In-doped rocksalt Zn0.67Mg0.33O with In on 12.5% of cation sites and charge-compensating cation vacancies on 6.25%, no applied stress, one SQS realization with cell contents Zn23Mg16In6O48 by r²SCAN+rVV10 → mean qB(Zn) 1.32 e, mean qB(Mg) 1.75 e, mean qB(In) 1.91 e, mean qB(O) -1.45 e
zinc-blende GaAs, tungsten substitutional on gallium (WGa), electrically neutral, paramagnetic with 1 unpaired e⁻ by HSE06 (remark: from a small supercell, whose images affect the defect strongly) → d(W–As) for the 4 closest As atoms 2.44 Å
unmodified (-111) face of monoclinic-phase ZrO2, ligand transfer O* + TiF4 → O-TiF3* + F*, which hands F to a top Zr atom (originally bonded to 6 O), 1.33 nm² supercell by RPBE//r²SCAN+rVV10 (remark: not checked against measurements) → activation energy Ea, referenced to the adsorbed state 0.10 eV, energy of the TS referenced to the separated reactants -0.77 eV, reverse activation barrier, Ea,rev 0.15 eV, effective barrier, defined as the largest rise from any state to a later state 0.10 eV
(101) face of α-cristobalite (SiO2) bearing 4.9 single silanols (≡Si–OH) per square nanometre, reaction Sn-O-H* + AlMe3 → Sn-O-AlMe2* + CH4 (next cycle's ligand exchange; following O-H* + SnCl4 → O-SnCl3* + HCl and then O-SnCl3* + H2O → O-SnCl2(OH)* + HCl and then O-SnCl2(OH)* + H2O → O-SnCl(OH)2* + HCl and then O-SnCl(OH)2* + H2O → O-Sn(OH)3* + HCl; the grafted Sn is bonded to one O and one OH of the surface), cell area 1.63 nm² by r²SCAN+rVV10 (remark: the starting surface has a lower form) → E_HOMO − E_vac of the slab after the reaction step with any gaseous product removed -6.04 eV, energy of the slab's lowest unoccupied state relative to the vacuum level after reaction and removal of any gas-phase product -3.00 eV, μ_after − μ_before for the surface in this step (per cell, outward component, without any gaseous product) -0.10 e Å
InGaZnO4:S (R3m, 2.78% substitution on the O site, [S] = 1.4×10²¹ cm⁻³), Ga, Zn in separate layers, ordered array of neutral dopants, site adjacent to 1 Ga and 3 Zn atoms, undoped-host r2SCAN cell, site point group Cs, SOC off by r2SCAN (remark: not checked against measurements; another form is close in energy, and other methods may prefer it) → energy shift of the top of the valence band on doping, with the cores of the host atoms lined up 0.265 eV, fraction of spectral weight preserved at the valence band edge 57 %, VBM weight on S 22 %, CBM shift upon doping, with host-core alignment 0.089 eV, spectral weight retained by the conduction band edge 97 %, proportion of the CBM wavefunction residing on S 1.2 %
amorphous In-Ga-Zn-O (In:Ga:Zn = 1:4:1), O atom (bonded to 2 In and 2 Ga; to 1 In and 2 Ga without the defect; 2.80 Å from the defect) at an O vacancy holding one H (charge +1; as H on metal; the missing O was bonded to 1 In and 2 Ga; nearest metals Ga at 2.1 Å, In at 2.5 Å, Ga at 2.6 Å, Ga at 3.2 Å and Ga at 3.4 Å) by LAK on r²SCAN geometries (remark: such values missed their lab check; a learned potential made the glass) → oxygen-17 quadrupolar coupling C_Q 2.09 MHz
the reaction Al(C2H5)2F* → Al(C2H5)F* + C2H5* on Al/Ru-terminated RuAl(110) by r²SCAN+rVV10//rev-vdW-DF2 (remark: this method puts whole depositions too far uphill; the slab's lower magnetic state isn't used) → ΔE_rxn (species adsorbed separately) -0.49 eV
amorphous In-Ga oxide (In:Ga = 2:1), Ga atom (with a share of the trapped electrons; neighbours O at 1.83, 1.88 and 1.90 Å; nearest metal In at 2.95 Å; 2.68 Å from the defect) at an O vacancy holding one H (charge -1; as H on metal; the missing O was bonded to 4 In; nearest metals In at 2.1 Å, In at 2.2 Å, In at 2.3 Å, In at 2.4 Å and Ga at 2.7 Å) by r2SCAN (remark: such values missed their lab check; a learned potential made the glass; it may ionize in a larger cell; metals trap two of the electrons, and in HSE06 such forms are almost never as stable as charge +1) → gallium-71 quadrupolar coupling C_Q 18.4 MHz, electric field gradient asymmetry parameter 0.09
wurtzite GaN (P6_3mc), platinum substitutional on gallium (PtGa), charge +2, spin 1/2, about Cs symmetry, nucleus: Pt with 4 N at 1.96 to 1.98 Å, part of the defect and with the most spin by HSE06 (remark: transition-metal guests' couplings missed their lab check; much of the isotropic part may be the PAW potential's error; the orbital term is left out, and may be large) → average of the three principal values of the ¹⁹⁵Pt hyperfine tensor -997 MHz
interstitial H in amorphous Sn-Zn oxide (Sn:Zn = 1:1), charge -1, as a hydroxyl whose O is bonded to Zn at 1.98 Å, Sn at 2.12 Å, with the next O 1.85 Å from H by r2SCAN (remark: a learned potential made the glass; this method's wavenumbers just missed their lab check) → calculated harmonic O-H stretch frequency 3420 cm^-1, O–H bond distance 0.981 Å, q_Bader(H) 0.60 e
gaseous SnMe3(NHMe), name: trimethyl(methylamido)tin by binary-encounter-Bethe (BEB) theory on G0W0 levels//ωB97X-D3(BJ) (remark: not checked against measurements) → Maxwellian electron-impact ionization rate coefficient at Te = 2 eV 6.2e-16 m³/s, Maxwellian electron-impact ionization rate coefficient at Te = 3 eV 4.7e-15 m³/s, Maxwellian electron-impact ionization rate coefficient at Te = 5 eV 2.9e-14 m³/s, Maxwellian electron-impact ionization rate coefficient at Te = 10 eV 1.5e-13 m³/s
amorphous In-Ga-Zn-O (In:Ga:Zn = 1:1:2), Zn atom (bonded to 5 O; 3.37 Å from the defect) at an O vacancy (charge +2; the missing O was bonded to 2 In, 1 Ga and 1 Zn; nearest metals In at 2.3 Å, Zn at 2.5 Å, Ga at 2.8 Å, In at 2.8 Å and Ga at 3.0 Å) by r2SCAN (remark: such values missed their lab check; a learned potential made the glass; the sign means little, as η is near 1) → ⁶⁷Zn NMR quadrupolar coupling parameter C_Q 16.6 MHz, electric field gradient asymmetry parameter 0.95